Calculated properties

r2SCAN predicts that an H atom (neighbours In at 1.84 Å (which has 4 O), In at 1.94 Å (4 O); nearest O at 2.47 and 2.66 Å) at an O vacancy holding two H (charge 0; as two H on metals; the missing O was bonded to 4 In; nearest metals In at 2.2 Å, In at 2.2 Å, In at 2.2 Å, In at 2.3 Å and In at 3.7 Å) in a-InGaZnO (In:Ga:Zn = 4:1:1) (remark: such values missed their lab check, which had only other elements; a learned potential made the glass; includes a lasting rearrangement of the glass) has a C_Q (e²qQ/h) of ²H of 0.066 MHz and an asymmetry parameter η of the electric field gradient tensor of 0.29.
B2GP-PLYP-D3(BJ)//ωB97X-D3(BJ) predicts that the gas-phase dissociative electron attachment e⁻ + SiMe(OH) → SiMe⁻ + OH (remark: not checked against measurements) has a thermodynamic threshold energy at 0 K of 4.45 eV.